Computed values

With r²SCAN with a full core hole, we obtain for the O atom (of those within 4 Å) whose 1s level changes most at an O vacancy (charge 0) in In-Ga-Zn oxide (amorphous, 1:2:1 metal atomic ratio) (remark: such values missed their lab check; a learned potential made the glass; some sites include a lasting rearrangement of the glass) a centre of gravity of the oxygen K-edge absorption spectrum over 528–548 eV, with 1 eV broadening and calibration to the measured peak of ZnO, averaged across 16 sites of 538.62 eV, a lowest of 16 site-resolved oxygen K-edge absorption centroids (taken from 528 to 548 eV, spectra broadened by 1 eV and calibrated to the experimental ZnO peak) of 538.01 eV, a center of gravity of the O K-edge absorption spectrum between 528 and 548 eV (broadened by 1 eV, calibrated against the measured peak of ZnO, highest of 16 sites) of 539.01 eV, a 1σ of the O K-edge XANES centroid (N = 16 sites) of 0.26 eV, an O K-edge XAS centroid (528–548 eV, 1 eV broadening, calibrated to the measured ZnO peak), averaged over the 4 sites bonded to 2 Ga and 1 Zn of 538.83 eV and a normalized first moment of the O K-edge absorption spectrum over 528–548 eV (1 eV broadening, calibrated to the measured ZnO peak, 4-site average for O bound to 1 In, 1 Ga and 1 Zn) of 538.60 eV.

Calculations on the O atom (of those within 4 Å) whose 1s level changes most at an O vacancy (charge +2) in melt-quenched amorphous InGaZnO4 (quench rate 270 K/ps) with r²SCAN with a full core hole (remark: such values missed their lab check; a learned potential made the glass; some sites aren't minima in HSE06; some sites include a lasting rearrangement of the glass) yield a centre of gravity of the oxygen K-edge absorption spectrum over 528–548 eV, with 1 eV broadening and calibration to the measured peak of ZnO, averaged across 16 sites of 538.57 eV, a lowest of 16 site-resolved oxygen K-edge absorption centroids (taken from 528 to 548 eV, spectra broadened by 1 eV and calibrated to the experimental ZnO peak) of 538.10 eV, a center of gravity of the O K-edge absorption spectrum between 528 and 548 eV (broadened by 1 eV, calibrated against the measured peak of ZnO, highest of 16 sites) of 538.87 eV, a 1σ of the O K-edge XANES centroid (N = 16 sites) of 0.23 eV, an O K-edge XAS centroid (528–548 eV, 1 eV broadening, calibrated to the measured ZnO peak), averaged over the 3 sites bonded to 1 In and 2 Ga of 538.50 eV and a normalized first moment of the O K-edge absorption spectrum over 528–548 eV (1 eV broadening, calibrated to the measured ZnO peak, 4-site average for O bound to 1 In, 1 Ga and 2 Zn) of 538.49 eV.

With LAK with a full core hole on r²SCAN geometries, we obtain for a hydroxyl's O at interstitial H (charge +1) in amorphous In-Ga-Zn oxide (In:Ga:Zn = 3:1:2) (remark: such values missed their lab check; a learned potential made the glass; some sites include a lasting rearrangement of the glass) a centre of gravity of the oxygen K-edge absorption spectrum over 528–548 eV, with 1 eV broadening and calibration to the measured peak of ZnO, averaged across 16 sites of 539.31 eV, a lowest of 16 site-resolved oxygen K-edge absorption centroids (taken from 528 to 548 eV, spectra broadened by 1 eV and calibrated to the experimental ZnO peak) of 538.56 eV, a center of gravity of the O K-edge absorption spectrum between 528 and 548 eV (broadened by 1 eV, calibrated against the measured peak of ZnO, highest of 16 sites) of 539.73 eV, a 1σ of the O K-edge XANES centroid (N = 16 sites) of 0.28 eV, an O K-edge XAS centroid (528–548 eV, 1 eV broadening, calibrated to the measured ZnO peak), averaged over the 6 sites bonded to 2 In and 1 Zn of 539.35 eV and a centre of gravity of the oxygen K-edge absorption spectrum over 528–548 eV, with 1 eV broadening and calibration to the measured peak of ZnO, averaged across the 3 sites with 3 In as bonded neighbours of 539.18 eV.